Simulation summary

Calculations on the reaction [C2F3O2]* + Ru(EtCp)2 → EtCp* + [C2F3O2]Ru(EtCp) (Ru(EtCp)2 = bis(ethylcyclopentadienyl)ruthenium) at a full inhibitor layer of CF3COOH (bound by CF3COOH + OH* → C2O2F3* + H2O; 3.4 per nm²), less one molecule per cell, on amorphous SiO2 surface with an OH density of 4.1 nm⁻² (cell footprint 1.45 nm², gas pressure set to 10 Pa) with transition-state theory on rev-vdW-DF2//r2SCAN+rVV10 (remark: not checked against measurements; a higher saddle may lie on the way; from a constrained structure, not a true saddle; one patch of a glass that a learned potential made; the by-product is still bonded; the separated products may be too high; the slab has a lower form; with estimated vibrations) yield a log10 of net reaction events per site per second at 150 °C, disregarding competing reactions of -27.5, a log10 of net reaction events per site per second at 250 °C, disregarding competing reactions of -22.0 and a log10 of net reaction events per site per second at 350 °C, disregarding competing reactions of -18.9. With transition-state theory on r2SCAN+rVV10, we obtain for the reaction Mo(CO)6 → Mo(CO)5* + CO at a full inhibitor layer of benzotriazole (bound by benzotriazole + NH2* → C6H4N3* + NH3; 3.4 per nm²) on amorphous Si3N4 surface with 4.3 NH2 nm⁻² and 4.3 NH nm⁻² (cell footprint 1.16 nm², gas pressure set to 10 Pa) (remark: not checked against measurements; a higher saddle may lie on the way; from a constrained structure, not a true saddle; its edge-sharing tetrahedra may be unusually reactive; one patch of a glass that a learned potential made; the constraint may raise the top; the slab has a lower form; with estimated vibrations) a log10 of net reaction events per site per second at 150 °C, disregarding competing reactions of -32.5, a log10 of net reaction events per site per second at 250 °C, disregarding competing reactions of -26.3 and a log10 of net reaction events per site per second at 350 °C, disregarding competing reactions of -22.1.